Computed values

self-consistent phonons (a learned potential corrected by r2SCAN+rVV10, on DFT's structure as the potential relaxed it when warm) run on potassium fluoride K35F39 (space group P2/m), temperature: 300 finished: lowest static frequency in the superlattice at 300 K by SCPH in a potential corrected to r2SCAN = 18 cm⁻¹, static frequency of the softest mode that doubles the cell at 300 K by SCPH in a potential corrected to r2SCAN = 60 cm⁻¹, static frequency of the lowest optical mode at Γ at 300 K by SCPH in a potential corrected to r2SCAN = 18 cm⁻¹, anharmonicity σ, with zero-point motion, at 300 K by SCPH in a potential corrected to r2SCAN = 0.65, volume at 300 K by SCPH in a potential corrected to r2SCAN = 19.99 Å³ per atom, vibrational free energy at 300 K by SCPH in a potential corrected to r2SCAN = -18.6 meV per atom